When ordered Mg0.6Hg0.4Se (I-4m2) is calculated with G₀W₀@r2SCAN, the G₀W₀ onset energy for fast impact ionization by hot electrons is 7.05 eV, the theoretical G0W0 band gap used for the impact ionization rates is 1.67 eV, the G0W0 onset of fast hole-initiated impact ionisation is 3.9 eV and the G_0W_0 lifetime τ_e at E − E_CBM = 15 eV is 0.64 fs.

When PtSbSe (P213) is calculated with Eliashberg theory (on r2SCAN's linear response, with PBEsol's spin-orbit correction), the twice the first moment of the Eliashberg function α²F(ω) is 123 meV² and the α²F-weighted log-average phonon energy from r2SCAN, including any correction for SOC is 12.6 meV.

When CdSiAs2 (I-42d) is measured, the band gap is 1.55 eV (chalcopyrite, at Γ). When chalcopyrite CdSiAs2 is calculated with hybrid DFT (HSE06), the theoretical E_g^dir is 1.52 eV.

When Zn2Ga2O5 (Cmcm) is calculated with hybrid DFT (HSE06), the theoretical E_g^dir is 2.84 eV and the theoretical energy gap including spin-orbit interaction is 2.84 eV.

When CsGaS2-mC16 is calculated with AMSET without the carriers' screening of phonons (r2SCAN's bands fitted to HSE06's, with spin-orbit coupling), the ratio of POP to total scattering rate for electrons in the pristine crystal at T = 600 K is 98 %, the best-to-worst-axis S²σ ratio at 600 K from AMSET, at the electron concentration that maximizes the best-axis S²σ is 13.8, the maximum n-type power factor along the best axis at 600 K (AMSET) is 7.3 μW/(cm K²), the electron conductivity σ_n at 600 K (10¹⁹ electrons/cm³, AMSET) is 13 S/cm and the electron mobility at n = 10¹⁹ cm⁻³ and 600 K (AMSET) is 8 cm²/Vs.

We ran DFT (r2SCAN) on Ti5Os (Cmmm) and found that its atomic volume is 16.3 Å^3/atom.

We ran r2SCAN, for the best-conducting or the mean polarisation on HfZrTi2P2 (I4mm) (remark: above a zero of ε1 at 1.36 eV that is too damped to count) and found that its lowest plasmon energy (best-conducting or mean polarization) is 19.53 eV.

We ran DFT (r2SCAN) on Mn2Rh (Cmcm) and found that its max. atomic moment is 3.78 μ_B, its magnetic polarization J is 0.00 T, its abs((N_↑ − N_↓)/(N_↑ + N_↓)) at E_F is 0.00 % and its E(lowest non-FM order) − E(FM) is -288 meV per magnetic atom.

When a (01-12) slab of HoBiO3 (R3c) is calculated with DFT (r2SCAN), the surface energy γ is 0.78 J/m2.

When MgAl2Te4 (I-4) is calculated with Boltzmann equation in r2SCAN+rVV10, the off-diagonal fraction κ_OD/κ_L at 300 K (BTE, r2SCAN) is 0.82 %, the ratio of κ_L in the most conductive direction to that in the least conductive at 300 K (Boltzmann transport, r²SCAN) is 1.31, the smallest eigenvalue of the κ_L tensor at 300 K (r2SCAN-BTE) is 4.62 W/mK, the r2SCAN BTE mode-averaged phonon linewidth normalized by frequency at 300 K is 0.71 % and the average κ_L at 300 K (BTE, r2SCAN) is 5.09 W/mK.

When BaCuScS3 (Cmcm) is calculated with DFT (r2SCAN), the r2SCAN phonon thermal conductivity in the a direction at 300 K from Boltzmann transport theory is 4.32 W/mK, the κ_lat,b (300 K, BTE, r2SCAN) is 2.38 W/mK, the c-axis phonon thermal conductivity κ_ph at T = 300 K (Boltzmann transport equation, r²SCAN meta-GGA) is 2.77 W/mK, the cutoff MFP giving half of the total lattice thermal conductivity at 300 K by the BTE with the r2SCAN meta-GGA is 17.2 nm, the isotopically pure average lattice thermal conductivity at 300 K (r2SCAN, BTE) is 3.18 W/mK and the r2SCAN BTE 4ph share of heat-carrying phonon scattering at T = 300 K is 8.5 %.

We ran Kwant, on bands from HSE06 with spin-orbit coupling on Mg2SnSiN4 (Pmn21) (remark: or less) and found that its tunnel diode peak current density J_P is -6 log₁₀ of A/cm².

When BiGa2S4 (P4/nnc) is calculated with AMSET without the carriers' screening of phonons (r2SCAN's bands fitted to HSE06's, with spin-orbit coupling), the AMSET electron drift mobility at T = 600 K is 1 cm²/Vs, the n-type PF_max at 600 K calculated with AMSET is 1.2 μW/(cm K²), the n-type Seebeck coefficient S (10¹⁹ cm⁻³, 600 K, AMSET) is -492 μV K⁻¹, the peak n-type ZT at 600 K with an assumed lattice thermal conductivity is 0.07, the AMSET electron mobility along the second-best axis at 600 K is 1 cm²/Vs and the electron POP scattering rate at 600 K (undoped crystal) is 446.5 per ps.

When kesterite Cu2ZnSiTe4 (temperature: 300) is calculated with hybrid DFT (HSE06), the BTE-predicted c-direction phonon thermal conductivity κ_ph at 300 K in HSE06 is 6.33 W/mK.

When FeCo2 (P4/mmm) is calculated with DFT (r2SCAN), the K_0 is 200 GPa.

We ran r2SCAN with the gap of HSE06, with independent particles on K2GeAs2 (Ibam) and found that its extinction coefficient κ of the film at a wavelength of 532 nm is 0.39 and its film n at 532 nm is 3.04.

When Na3TeF (Pm-3m) is calculated with AMSET without the carriers' screening of phonons (r2SCAN's bands fitted to HSE06's, with spin-orbit coupling), the μ_h (AMSET, 900 K) is 1 cm²/Vs, the AMSET-calculated p-type power factor maximized over carrier concentration at 900 K is 12.0 μW/(cm K²), the S (AMSET, p = 10¹⁹ cm⁻³, T = 900 K) is 646 μV K⁻¹, the maximum p-type thermoelectric figure of merit at 900 K (assumed κ_L) is 0.87, the hole mobility μ_h at 900 K along the second-highest-mobility axis (AMSET) is 1 cm²/Vs and the Fröhlich scattering rate for holes in the pristine material at 900 K is 1139.8 per ps.

When Zr5CuBi3 (P63/mcm) is calculated with r2SCAN+rVV10, the ρ_calc is 9.75 g/cc, the formation energy with respect to competing phases is -70 meV atom⁻¹, the E_coh is 5.12 eV/atom and the N(E_F) is 0.49 per eV per atom.

When Ta2AlC MAX phase (compare: mixture) is calculated with BEEF-vdW against the same mixture relaxed again, the BEEF-vdW energy relative to the mixture of competing phases is -3 meV atom⁻¹.

When SnSiO4 (I-4) is calculated with DFT (r2SCAN), the clamped-ion permittivity ε_∞ computed with the r2SCAN functional is 2.46.

We ran DFT (r2SCAN) on the (112) surface of Nd2NiO4 (P42/ncm) and found that its surface energy γ is 1.14 J/m2.

When Pd3C (R-3c) is calculated with r2SCAN, from the optical spectrum, the ħω_p (Drude) is 3.93 eV.

We ran DFT (r2SCAN) on Ni5SnAs2 (I4/mmm) and found that its atomic volume is 13.2 Å^3/atom.

When W7Mo (Im-3m) is calculated with DFT (r2SCAN), the net magnetic moment μ is 0.00 Bohr magnetons per atom.

When sulvanite Cu3VS4 is calculated with DD-RSH-CAM with spin-orbit coupling, the theoretical E_g^dir − E_g (DD-RSH-CAM) is 0.22 eV.

We ran Boltzmann equation in r2SCAN on Hf2InN (P63/mmc) (remark: without scattering by electrons; metallic, and in good metals electrons carry most of the heat; the lattice part leaves out scattering by electrons, so may be too high) and found that its electronic thermal conductivity at 300 K from the Wiedemann–Franz law (r2SCAN) is 31.00 W/mK, its ratio of κ_L in the most conductive direction to that in the least conductive at 300 K (Boltzmann transport, r²SCAN) is 1.90, its smallest eigenvalue of the κ_L tensor at 300 K (r2SCAN-BTE) is 11.40 W/mK and its r2SCAN direction-averaged lattice thermal conductivity κ_L at 300 K is 18.3 W/mK.

We ran Boltzmann equation in r2SCAN on Ti3SiO8 (P-43m) and found that its off-diagonal fraction κ_OD/κ_L at 300 K (BTE, r2SCAN) is 27.11 %, its ratio of κ_L in the most conductive direction to that in the least conductive at 300 K (Boltzmann transport, r²SCAN) is 1.00, its κ_lat along the lowest-conductivity axis (T = 300 K, r²SCAN) is 3.69 W/mK, its r2SCAN BTE mode-averaged phonon linewidth normalized by frequency at 300 K is 4.63 % and its average κ_L at 300 K (BTE, r2SCAN) is 3.69 W/mK.

When TaNbW2S8 (Pmm2) (temperature: 300, mass of: S, mass: 79.0) is calculated with Boltzmann equation in r2SCAN+rVV10, with S's mass set to 79 (remark: without scattering by electrons; metallic, and in good metals electrons carry most of the heat; the lattice part leaves out scattering by electrons, so may be too high), the b-axis lattice thermal conductivity at 300 K (BTE, r2SCAN) with the atomic mass of one element changed is 1.82 W/mK and the c-axis lattice thermal conductivity at 300 K from the Boltzmann transport equation in r2SCAN with the atomic mass of one element altered is 35.61 W/mK.

When a (212) slab of TaNb12In3 (Pmmm) is calculated with DFT (r2SCAN), the surface energy γ is 2.17 J/m2.

We ran DFT (r2SCAN) on vacancy-ordered double perovskite Rb2SnCl6 and found that its ρ_calc is 3.16 g/cc, its formation energy with respect to competing phases is -143 meV atom⁻¹ and its E_coh is 3.15 eV/atom.

When Fe2GeO5 (P-1) is calculated with derived from displacements and Berry phases for the dielectric response (r2SCAN+U), the lowest polar transverse optical phonon frequency ω_TO is 128 cm^-1.

We ran DFT (r2SCAN) on CuCd2BS4 (I-4) and found that its net magnetic moment μ is 0.00 Bohr magnetons per atom.